{"compound": "MgPb3S3Se", "space_group": "Cm", "system": "(010) surface, 4.1 Å film", "method": "DFT-HSE06", "ionization potential [eV]": 5.4}
{"compound": "InKSbH (11-20) surface", "space_group": "R3m, no. 160", "system": "thickness t = 6.8 Å", "method": "DFT-HSE06", "ionization potential [eV]": 4.2}
{"compound": "HgAg₂GeSe₄ (100) surface", "space_group": "I-42m, no. 121", "system": "thickness t = 11.8 Å", "method": "optPBE-vdW", "ionization potential [eV]": 6.0}
{"compound": "Sn₃Se₃S", "space_group": "P2₁/m, no. 11", "system": "two-dimensional structure, 2 ML", "method": "r²SCAN+rVV10", "ionization potential [eV]": 4.9}
{"compound": "hafnium zirconium sulfide (HfZr₃S₈)", "space_group": "R-3m, no. 166", "system": "two-dimensional structure, 3 ML", "method": "rev-vdW-DF2", "ionization potential [eV]": 6.6}
{"compound": "magnesium zinc oxide (MgZnO₂)", "space_group": "Pmma, no. 51", "system": "(100)-oriented surface, thickness t = 14.8 Å", "method": "DFT-HSE06", "ionization potential [eV]": 6.1}
{"compound": "AlGa₄P₃Sb₂ (010) surface", "space_group": "Cm, no. 8", "system": "thickness t = 4.0 Å", "method": "HSEsol+SOC", "ionization potential [eV]": 5.7}
{"compound": "strontium lanthanum gallium oxide (SrLaGaO₄)", "space_group": "I4mm, no. 107", "system": "(100)-oriented surface, thickness t = 7.7 Å", "method": "HSE12", "ionization potential [eV]": 5.8}
{"compound": "potassium scandium titanium oxide (KScTi₂O₆)", "space_group": "C2/c, no. 15", "system": "(001)-oriented surface, thickness t = 8.8 Å", "method": "WC", "ionization potential [eV]": 5.7}
{"compound": "barium vanadium fluoride (BaV₂F₆)", "space_group": "P-31m, no. 162", "system": "(11-20)-oriented surface, thickness t = 5.5 Å", "method": "DFT-PBEsol", "remark": "not the ground state", "ionization potential [eV]": 3.2}
{"compound": "Pb₂STe (11-20) surface", "space_group": "R3m, no. 160", "system": "thickness t = 10.6 Å", "method": "DFT-r2SCAN", "ionization potential [eV]": 4.8}
{"compound": "Sn₂GeS₃", "system": "two-dimensional structure", "method": "DFT-r2SCAN", "ionization potential [eV]": 5.1}
{"compound": "beta-Co₂As₂O₇ (110) surface", "space_group": "C2/m, no. 12", "system": "thickness t = 9.9 Å", "method": "r²SCAN+rVV10", "remark": "doubtful: the cells may differ in a second way, such as a distortion that only some of them made, so their differences needn't come from the stated change", "ionization potential [eV]": 6.4}
{"compound": "potassium scandium selenide (KScSe₂)", "space_group": "R-3m, no. 166", "system": "(11-20)-oriented surface, thickness t = 5.9 Å", "method": "HISS", "ionization potential [eV]": 5.0}
{"compound": "AlIn₄P₂Sb₃ (100) surface", "space_group": "C2, no. 5", "system": "thickness t = 9.7 Å", "method": "PBEsol+D3", "ionization potential [eV]": 4.2}
{"compound": "calcium hafnium oxide (Ca₂HfO₄)", "space_group": "Pbam, no. 55", "system": "(100)-oriented surface, thickness t = 14.2 Å", "method": "r²SCAN+SOC", "ionization potential [eV]": 5.9}
{"compound": "cadmium oxide (CdO)", "space_group": "P6₃/mmc, no. 194", "system": "(10-11)-oriented surface, thickness t = 8.2 Å", "method": "r²SCAN+D4+SOC", "ionization potential [eV]": 6.0}
{"compound": "zinc rhenium oxide (ZnRe₂O₈)", "space_group": "P-3m1, no. 164", "system": "two-dimensional structure, 2 ML", "method": "DFT (LDA)", "ionization potential [eV]": 9.1}
{"compound": "NaMg2AlSe4", "space_group": "I-42m", "system": "(100) surface, 12.6 Å film", "method": "DFT-PBEsol", "ionization potential [eV]": 5.8}
{"compound": "RhSnTe", "space_group": "P21/c", "system": "(110) surface, 8.8 Å film", "method": "DFT-PBEsol", "ionization potential [eV]": 4.6}
{"compound": "Bi₂SSeI₂", "system": "bromine replacing iodine (BrI) (site 2 of 2) in a sheet, 1 of 12 replaced", "method": "r²SCAN+D3(BJ)", "remark": "doubtful", "ionization potential [eV]": 6.4}
{"compound": "yttrium scandium nitride (Y₂ScN₃)", "space_group": "Immm, no. 71", "system": "(010)-oriented surface, thickness t = 7.1 Å", "method": "r²SCAN+SOC", "ionization potential [eV]": 3.3}
{"compound": "calcium platinum hydride (CaPtH₄)", "space_group": "Immm, no. 71", "system": "(001)-oriented surface, thickness t = 10.2 Å", "method": "DFT-HSE06", "ionization potential [eV]": 6.8}
{"compound": "K2LaReN4", "space_group": "I-4", "system": "(100) surface, 9.1 Å film", "method": "r²SCAN+SOC", "ionization potential [eV]": 4.4}